Relaxed structures from a DFT study of interstitial Ge at the Frank partial of interstitial type in Si (Fd-3m)

They can include metastable forms and reference structures, such as a clean host or a free molecule. Learned potentials proposed many of the starting structures, and made any amorphous part.

The host after the guest has left (Si624), relaxed in r2SCAN:
624
Lattice="20.0514 -20.3168 -0.0005 20.2121 20.3168 -0.0013 0 0 15.3992" pbc="T T T"
Si 25.353 -12.425 0.019
Si 18.65 -9.761 0.012
Si 20.896 -9.031 0.037
Si 14.164 -6.717 0.036
Si 25.601 6.861 0.014
Si 18.821 9.022 0.044
Si 21.067 9.779 0.021
Si 14.341 12.384 0.022
Si 25.369 -10.089 0.058
Si 27.658 -9.58 0.106
Si 27.652 -7.208 0.119
Si 20.92 -6.683 0.08
Si 29.931 -6.679 0.117
Si 23.195 -6.025 0.104
Si 16.399 -5.869 0.064
Si 29.942 -4.317 0.137
Si 23.239 -3.657 0.147
Si 16.413 -3.494 0.12
Si 11.813 -2.789 0.117
Si 18.695 -2.724 0.134
Si 28.211 3.393 0.071
Si 23.396 5.927 0.082
Si 16.529 5.975 0.107
Si 9.791 6.537 0.134
Si 18.809 6.669 0.087
Si 12.061 7.108 0.123
Si 12.058 9.482 0.104
Si 14.337 10.039 0.062
Si 25.52 -2.997 0.175
Si 18.76 -0.352 0.205
Si 21.047 0.387 0.216
Si 21.163 2.76 0.179
Si 14.198 2.888 0.174
Si 23.498 3.544 0.212
Si 16.491 3.6 0.151
Si 9.764 4.146 0.177
Si 25.526 -0.589 0.322
Si 14.196 0.474 0.285
Si 11.928 -0.286 0.428
Si 27.858 -0.422 0.525
Si 29.322 1.373 0.451
Si 8.281 -1.319 1.464
Si 5.992 -1.123 1.588
Si 5.932 1.136 1.644
Si 33.446 1.192 1.561
Si 19.692 -19.143 1.745
Si 35.723 -1.907 1.727
Si 33.587 -1.072 1.672
Si 3.817 1.954 1.731
Si 37.751 1.982 1.727
Si 22.051 18.36 1.727
Si 19.898 19.164 1.746
Si 17.531 -15.992 1.83
Si 19.731 -15.209 1.849
Si 6.38 -4.732 1.837
Si 8.504 -3.608 1.837
Si 33.377 4.919 1.845
Si 22.115 16.021 1.832
Si 24.108 -16.068 1.865
Si 26.444 -13.273 1.944
Si 13.129 -13.09 1.856
Si 19.744 -12.88 1.891
Si 15.306 -12.168 1.88
Si 21.981 -12.166 1.915
Si 15.3 -9.819 1.919
Si 10.844 -9.48 1.875
Si 17.526 -8.991 1.943
Si 10.873 -7.12 1.879
Si 33.309 -4.744 1.888
Si 35.592 -4.223 1.864
Si 31.178 1.646 1.858
Si 31.231 3.949 1.939
Si 6.358 4.725 1.898
Si 26.803 6.248 1.946
Si 28.896 7.416 1.854
Si 22.221 9.044 1.948
Si 28.911 9.75 1.869
Si 24.441 9.923 1.921
Si 17.709 12.156 1.921
Si 24.437 12.278 1.883
Si 19.941 12.892 1.897
Si 13.252 13.241 1.943
Si 26.617 13.264 1.859
Si 19.922 15.225 1.852
Si 28.75 -10.483 2.036
Si 22.004 -9.834 1.959
Si 24.282 -9.229 1.987
Si 31.017 -7.571 2.042
Si 24.301 -6.874 2.026
Si 17.541 -6.632 1.987
Si 13.001 -5.987 1.966
Si 19.804 -5.873 2.009
Si 12.986 -3.562 2.034
Si 19.96 5.897 2.014
Si 22.223 6.68 1.993
Si 15.413 6.816 2.027
Si 8.702 7.461 2.045
Si 15.429 9.179 1.989
Si 17.701 9.818 1.964
Si 10.973 10.381 2.035
Si 26.585 -6.288 2.054
Si 26.626 -3.894 2.094
Si 19.846 -3.505 2.054
Si 22.141 -2.788 2.075
Si 15.252 -2.72 2.051
Si 22.205 -0.393 2.14
Si 17.606 0.427 2.131
Si 17.646 2.801 2.076
Si 10.807 3.147 2.136
Si 19.946 3.532 2.063
Si 13.093 3.785 2.087
Si 13.133 6.185 2.051
Si 28.961 -3.485 2.172
Si 15.333 -0.33 2.181
Si 24.501 0.365 2.215
Si 24.786 2.796 2.161
Si 27.252 3.93 2.183
Si 10.882 0.716 2.43
Si 28.872 -1.173 2.544
Si 8.817 -0.057 3.328
Si 5.008 -1.906 3.535
Si 30.755 0.009 3.454
Si 34.531 1.955 3.496
Si 32.478 -1.602 3.632
Si 2.848 -1.15 3.64
Si 36.77 -1.131 3.646
Si 36.702 1.185 3.626
Si 7.137 1.6 3.563
Si 29.668 4.44 3.587
Si 20.719 -18.344 3.669
Si 2.809 1.16 3.655
Si 18.866 18.366 3.666
Si 20.812 -16.004 3.767
Si 23.034 -15.276 3.792
Si 16.451 -15.22 3.77
Si 23.073 -12.966 3.837
Si 16.43 -12.896 3.803
Si 18.643 -12.101 3.822
Si 11.973 -10.149 3.808
Si 14.138 -9.117 3.847
Si 7.576 -7.639 3.797
Si 9.717 -6.492 3.799
Si 5.172 -4.191 3.753
Si 9.73 -4.11 3.787
Si 32.245 -3.907 3.827
Si 7.45 3.876 3.819
Si 34.489 4.251 3.759
Si 29.994 6.748 3.787
Si 32.152 7.821 3.776
Si 27.754 10.323 3.815
Si 21.057 12.122 3.825
Si 23.265 12.942 3.805
Si 16.614 12.964 3.839
Si 16.622 15.284 3.789
Si 23.217 15.262 3.762
Si 18.837 16.021 3.769
Si 25.356 -12.423 3.87
Si 25.373 -10.086 3.911
Si 18.65 -9.762 3.865
Si 20.898 -9.03 3.888
Si 14.152 -6.733 3.89
Si 20.92 -6.682 3.931
Si 16.389 -5.879 3.916
Si 23.386 5.927 3.916
Si 18.807 6.669 3.933
Si 25.602 6.856 3.885
Si 18.82 9.021 3.891
Si 25.599 9.241 3.858
Si 21.066 9.779 3.869
Si 14.338 10.039 3.911
Si 14.342 12.385 3.871
Si 27.662 -9.575 3.959
Si 27.664 -7.202 3.98
Si 29.951 -6.703 4.015
Si 23.198 -6.021 3.954
Si 23.237 -3.653 3.996
Si 16.406 -3.503 3.969
Si 25.521 -2.99 4.028
Si 11.812 -2.79 3.97
Si 18.687 -2.731 3.982
Si 18.75 -0.36 4.046
Si 21.034 0.379 4.047
Si 21.117 2.753 3.98
Si 14.197 2.888 4.02
Si 23.419 3.538 3.974
Si 16.489 3.6 3.995
Si 9.768 4.145 4.028
Si 16.527 5.975 3.954
Si 9.793 6.536 3.985
Si 12.063 7.107 3.974
Si 12.061 9.48 3.958
Si 29.972 -4.349 4.088
Si 14.194 0.473 4.132
Si 25.502 -0.587 4.163
Si 11.926 -0.287 4.278
Si 27.801 -0.208 4.355
Si 8.278 -1.318 5.316
Si 5.989 -1.122 5.438
Si 33.568 1.179 5.427
Si 31.257 1.356 5.351
Si 33.696 -1.089 5.529
Si 5.932 1.137 5.492
Si 30.91 3.681 5.506
Si 19.689 -19.142 5.583
Si 35.803 -1.932 5.59
Si 3.816 1.954 5.579
Si 37.748 1.984 5.555
Si 33.145 4.793 5.604
Si 22.045 18.362 5.57
Si 19.891 19.164 5.587
Si 24.112 -16.068 5.713
Si 17.544 -15.991 5.678
Si 19.742 -15.207 5.699
Si 13.06 -13.191 5.692
Si 19.751 -12.878 5.741
Si 15.253 -12.221 5.723
Si 10.819 -9.52 5.737
Si 10.863 -7.148 5.735
Si 6.378 -4.728 5.69
Si 35.614 -4.24 5.72
Si 8.502 -3.605 5.689
Si 6.361 4.725 5.747
Si 28.844 7.302 5.739
Si 28.888 9.67 5.747
Si 24.433 12.281 5.738
Si 19.94 12.891 5.745
Si 26.612 13.269 5.716
Si 19.921 15.224 5.698
Si 22.113 16.023 5.678
Si 26.447 -13.272 5.794
Si 21.987 -12.16 5.765
Si 15.273 -9.861 5.766
Si 22.01 -9.828 5.81
Si 24.288 -9.217 5.838
Si 17.505 -9.016 5.792
Si 17.527 -6.654 5.837
Si 12.991 -6.002 5.819
Si 33.331 -4.755 5.751
Si 26.754 6.067 5.796
Si 22.218 6.675 5.837
Si 22.218 9.041 5.797
Si 15.43 9.177 5.838
Si 17.702 9.817 5.812
Si 24.435 9.926 5.778
Si 17.709 12.156 5.766
Si 13.264 13.232 5.803
Si 28.755 -10.482 5.888
Si 31.031 -7.588 5.92
Si 24.309 -6.858 5.877
Si 26.593 -6.263 5.906
Si 19.79 -5.89 5.859
Si 12.98 -3.572 5.885
Si 19.827 -3.525 5.904
Si 22.116 -2.807 5.923
Si 15.246 -2.726 5.901
Si 24.487 2.737 5.936
Si 17.642 2.799 5.92
Si 19.94 3.529 5.903
Si 13.096 3.781 5.937
Si 19.956 5.895 5.86
Si 13.136 6.18 5.901
Si 15.415 6.814 5.876
Si 8.704 7.461 5.895
Si 10.981 10.369 5.898
Si 26.623 -3.862 5.95
Si 28.917 -3.307 6.028
Si 22.149 -0.425 5.985
Si 15.328 -0.335 6.029
Si 24.416 0.327 6.044
Si 17.6 0.424 5.976
Si 10.809 3.145 5.987
Si 26.694 3.629 5.964
Si 10.882 0.715 6.281
Si 28.826 -0.908 6.377
Si 8.815 -0.054 7.179
Si 30.826 0.06 7.215
Si 5 -1.901 7.385
Si 7.132 1.6 7.414
Si 34.591 1.951 7.365
Si 20.715 -18.343 7.513
Si 32.512 -1.59 7.453
Si 2.838 -1.149 7.489
Si 36.806 -1.133 7.512
Si 2.805 1.161 7.501
Si 36.752 1.182 7.479
Si 34.411 4.246 7.523
Si 18.893 18.362 7.526
Si 20.822 -16.004 7.613
Si 23.042 -15.274 7.641
Si 16.397 -15.225 7.575
Si 16.42 -12.902 7.639
Si 7.572 -7.649 7.647
Si 9.713 -6.499 7.649
Si 5.167 -4.185 7.603
Si 9.729 -4.115 7.637
Si 29.929 4.193 7.59
Si 29.988 6.595 7.634
Si 32.123 7.752 7.627
Si 16.637 15.271 7.645
Si 23.212 15.268 7.611
Si 18.848 16.018 7.622
Si 23.079 -12.963 7.686
Si 25.36 -12.417 7.719
Si 18.637 -12.103 7.664
Si 11.963 -10.2 7.655
Si 18.649 -9.762 7.711
Si 14.124 -9.144 7.695
Si 20.9 -9.023 7.735
Si 14.143 -6.754 7.737
Si 32.247 -3.889 7.669
Si 7.449 3.875 7.67
Si 25.592 6.798 7.73
Si 18.819 9.02 7.741
Si 25.597 9.205 7.698
Si 21.064 9.776 7.719
Si 27.74 10.309 7.668
Si 21.054 12.12 7.674
Si 14.35 12.379 7.727
Si 23.258 12.949 7.654
Si 16.622 12.954 7.692
Si 25.379 -10.079 7.759
Si 27.667 -9.566 7.807
Si 27.666 -7.189 7.827
Si 20.927 -6.672 7.779
Si 29.941 -6.646 7.848
Si 23.207 -5.997 7.802
Si 16.379 -5.892 7.765
Si 23.25 -3.62 7.846
Si 16.396 -3.514 7.819
Si 11.81 -2.794 7.82
Si 18.674 -2.741 7.831
Si 21.061 2.745 7.85
Si 27.905 2.805 7.825
Si 16.492 3.598 7.847
Si 23.362 5.91 7.769
Si 16.528 5.973 7.805
Si 9.794 6.533 7.835
Si 18.808 6.666 7.783
Si 12.067 7.095 7.826
Si 12.067 9.463 7.81
Si 14.342 10.034 7.765
Si 29.955 -4.262 7.908
Si 25.535 -2.925 7.875
Si 18.728 -0.369 7.897
Si 21.001 0.369 7.899
Si 14.2 2.886 7.872
Si 23.335 3.525 7.854
Si 9.768 4.143 7.878
Si 25.523 -0.499 7.997
Si 14.196 0.471 7.983
Si 11.927 -0.289 8.129
Si 27.78 0.248 8.141
Si 31.354 1.368 9.147
Si 8.275 -1.317 9.163
Si 5.985 -1.119 9.287
Si 5.924 1.138 9.343
Si 33.643 1.158 9.286
Si 19.705 -19.142 9.438
Si 35.812 -1.945 9.44
Si 33.703 -1.108 9.382
Si 3.806 1.953 9.431
Si 37.769 1.985 9.415
Si 22.048 18.364 9.43
Si 17.525 -15.989 9.492
Si 19.728 -15.206 9.527
Si 13.084 -13.182 9.542
Si 6.374 -4.726 9.537
Si 8.499 -3.604 9.536
Si 31.179 3.674 9.481
Si 33.293 4.806 9.502
Si 22.114 16.025 9.532
Si 19.896 19.165 9.452
Si 24.109 -16.07 9.564
Si 26.445 -13.274 9.642
Si 19.751 -12.877 9.582
Si 15.267 -12.215 9.57
Si 21.987 -12.158 9.61
Si 15.28 -9.858 9.613
Si 10.818 -9.537 9.577
Si 17.509 -9.014 9.639
Si 10.863 -7.16 9.579
Si 33.331 -4.748 9.595
Si 35.62 -4.25 9.568
Si 6.358 4.723 9.597
Si 28.851 7.251 9.571
Si 22.214 9.038 9.648
Si 28.896 9.634 9.577
Si 24.431 9.92 9.613
Si 17.713 12.151 9.622
Si 24.431 12.278 9.577
Si 19.942 12.888 9.598
Si 13.261 13.238 9.648
Si 26.607 13.271 9.56
Si 19.926 15.221 9.552
Si 28.753 -10.485 9.733
Si 22.012 -9.825 9.656
Si 24.29 -9.211 9.684
Si 31.027 -7.586 9.736
Si 24.312 -6.849 9.722
Si 17.527 -6.653 9.684
Si 26.595 -6.247 9.749
Si 12.989 -6.01 9.665
Si 19.789 -5.889 9.706
Si 12.98 -3.577 9.733
Si 19.951 5.892 9.716
Si 26.747 6.054 9.66
Si 22.213 6.671 9.695
Si 15.417 6.811 9.729
Si 8.703 7.46 9.743
Si 15.433 9.174 9.692
Si 17.705 9.813 9.666
Si 10.978 10.369 9.731
Si 26.627 -3.84 9.785
Si 19.823 -3.525 9.752
Si 28.906 -3.21 9.833
Si 22.109 -2.805 9.772
Si 15.245 -2.729 9.752
Si 22.129 -0.425 9.831
Si 17.599 0.421 9.835
Si 24.498 2.735 9.781
Si 17.633 2.796 9.784
Si 10.812 3.145 9.838
Si 19.924 3.527 9.777
Si 26.753 3.596 9.756
Si 13.101 3.779 9.791
Si 13.138 6.177 9.754
Si 15.328 -0.337 9.883
Si 24.385 0.331 9.884
Si 28.8 -0.755 10.134
Si 10.883 0.715 10.13
Si 8.814 -0.053 11.025
Si 30.836 0.103 10.993
Si 5.002 -1.899 11.236
Si 34.625 1.954 11.231
Si 32.484 -1.582 11.294
Si 2.842 -1.146 11.345
Si 36.773 1.175 11.336
Si 7.131 1.601 11.262
Si 20.707 -18.343 11.377
Si 16.476 -15.215 11.436
Si 36.789 -1.14 11.374
Si 2.8 1.163 11.359
Si 29.986 4.206 11.447
Si 34.528 4.251 11.402
Si 18.881 18.36 11.386
Si 20.8 -16.003 11.457
Si 23.025 -15.277 11.486
Si 23.071 -12.967 11.534
Si 16.441 -12.893 11.485
Si 18.65 -12.097 11.511
Si 11.969 -10.191 11.5
Si 14.132 -9.138 11.541
Si 7.576 -7.65 11.482
Si 9.714 -6.496 11.489
Si 5.166 -4.183 11.451
Si 9.729 -4.113 11.481
Si 32.239 -3.887 11.511
Si 7.447 3.876 11.52
Si 30.009 6.605 11.479
Si 32.14 7.763 11.47
Si 25.595 9.228 11.535
Si 27.75 10.307 11.495
Si 21.056 12.119 11.527
Si 23.261 12.944 11.5
Si 16.62 12.954 11.544
Si 16.637 15.27 11.497
Si 23.214 15.265 11.461
Si 18.848 16.015 11.473
Si 25.354 -12.423 11.566
Si 25.371 -10.086 11.605
Si 18.656 -9.758 11.558
Si 20.903 -9.022 11.583
Si 14.148 -6.748 11.585
Si 20.926 -6.672 11.626
Si 23.204 -6.002 11.65
Si 16.385 -5.887 11.613
Si 23.372 5.918 11.626
Si 18.809 6.666 11.64
Si 25.589 6.838 11.566
Si 18.82 9.019 11.596
Si 21.066 9.775 11.572
Si 14.339 10.037 11.613
Si 14.346 12.383 11.574
Si 27.659 -9.574 11.651
Si 27.654 -7.2 11.665
Si 29.933 -6.671 11.652
Si 29.948 -4.304 11.668
Si 23.244 -3.626 11.692
Si 16.402 -3.509 11.669
Si 25.527 -2.943 11.721
Si 11.811 -2.793 11.667
Si 18.682 -2.736 11.684
Si 21.096 2.75 11.708
Si 27.939 2.816 11.693
Si 14.201 2.886 11.729
Si 23.384 3.53 11.718
Si 16.496 3.598 11.71
Si 9.766 4.144 11.727
Si 16.53 5.972 11.659
Si 9.792 6.534 11.684
Si 12.064 7.102 11.673
Si 12.063 9.474 11.655
Si 25.488 -0.514 11.825
Si 18.744 -0.364 11.755
Si 21.025 0.374 11.765
Si 14.196 0.472 11.836
Si 11.928 -0.288 11.979
Si 27.72 0.221 11.97
Si 31.365 1.41 12.929
Si 8.279 -1.316 13.011
Si 5.99 -1.121 13.138
Si 33.639 1.16 13.129
Si 33.646 -1.103 13.247
Si 5.929 1.137 13.194
Si 19.689 -19.143 13.303
Si 35.767 -1.937 13.299
Si 3.812 1.954 13.282
Si 37.747 1.982 13.29
Si 31.262 3.726 13.324
Si 33.36 4.837 13.333
Si 22.048 18.361 13.281
Si 19.894 19.164 13.305
Si 24.101 -16.067 13.411
Si 17.539 -15.992 13.371
Si 19.736 -15.211 13.394
Si 13.116 -13.152 13.382
Si 19.744 -12.882 13.437
Si 15.293 -12.198 13.414
Si 10.829 -9.511 13.42
Si 10.866 -7.141 13.422
Si 6.377 -4.725 13.38
Si 33.323 -4.744 13.44
Si 35.611 -4.246 13.415
Si 8.502 -3.604 13.383
Si 6.353 4.725 13.445
Si 28.882 7.3 13.411
Si 28.902 9.669 13.416
Si 24.433 12.283 13.427
Si 19.941 12.89 13.449
Si 26.611 13.272 13.399
Si 19.924 15.223 13.405
Si 22.115 16.021 13.383
Si 26.443 -13.272 13.492
Si 21.979 -12.169 13.462
Si 15.294 -9.842 13.46
Si 21.999 -9.839 13.506
Si 24.273 -9.237 13.533
Si 17.521 -9.003 13.486
Si 17.537 -6.643 13.534
Si 12.996 -5.998 13.512
Si 26.758 6.137 13.488
Si 22.221 9.04 13.501
Si 15.43 9.178 13.54
Si 17.702 9.817 13.517
Si 24.436 9.928 13.461
Si 17.71 12.155 13.474
Si 13.254 13.241 13.495
Si 28.75 -10.482 13.581
Si 31.017 -7.571 13.576
Si 24.284 -6.885 13.57
Si 26.559 -6.304 13.596
Si 19.799 -5.881 13.557
Si 26.583 -3.923 13.624
Si 12.984 -3.569 13.582
Si 19.838 -3.515 13.603
Si 28.875 -3.424 13.598
Si 22.128 -2.798 13.628
Si 15.251 -2.723 13.601
Si 17.66 2.8 13.641
Si 19.968 3.531 13.641
Si 26.813 3.72 13.575
Si 13.094 3.783 13.64
Si 19.962 5.895 13.57
Si 13.135 6.183 13.603
Si 22.224 6.672 13.551
Si 15.414 6.814 13.578
Si 8.701 7.461 13.592
Si 10.973 10.381 13.577
Si 22.179 -0.412 13.699
Si 15.334 -0.332 13.734
Si 17.608 0.426 13.688
Si 24.58 2.754 13.659
Si 10.807 3.146 13.688
Si 28.706 -1.082 13.798
Si 24.46 0.335 13.763
Si 10.882 0.716 13.979
Si 30.627 -0.062 14.515
Si 8.816 -0.056 14.876
Si 5.008 -1.905 15.085
Si 32.382 -1.56 15.15
Si 7.135 1.6 15.112
Si 34.547 1.962 15.103
Si 20.717 -18.344 15.226
Si 2.849 -1.15 15.193
Si 36.776 -1.132 15.217
Si 2.807 1.16 15.207
Si 36.712 1.183 15.204
Si 18.87 18.364 15.233
Si 20.809 -16.005 15.318
Si 23.031 -15.277 15.342
Si 16.452 -15.217 15.304
Si 16.432 -12.892 15.344
Si 12.007 -10.109 15.347
Si 7.575 -7.632 15.327
Si 9.718 -6.489 15.339
Si 5.172 -4.191 15.301
Si 9.731 -4.108 15.331
Si 34.489 4.262 15.286
Si 30.24 4.507 15.291
Si 30.113 6.82 15.331
Si 32.227 7.877 15.315
Si 27.751 10.333 15.338
Si 23.217 15.262 15.312
Si 18.839 16.019 15.323
Si 23.07 -12.968 15.386
Si 18.644 -12.1 15.366
Si 14.164 -9.094 15.39
Si 32.225 -3.883 15.352
Si 7.445 3.877 15.368
Si 25.601 9.246 15.387
Si 21.058 12.121 15.376
Si 23.265 12.942 15.353
Si 16.614 12.962 15.395
Si 16.624 15.281 15.35
